Calculated properties

crystal & space group & method & result \\
\hline
AsHg$_2$Sb$_3$Sn$_2$ & P1 & PBEsol & density of states within about 0.4 eV of the Fermi level 0.126 states/eV per atom \\
CoNi3Cu2 & P-3m1 & optB88-vdW & density of states within about 0.4 eV of the Fermi level 1.140 states/eV per atom; spin polarisation near the Fermi level -60.88 %; largest spin moment on one atom 1.610 μB \\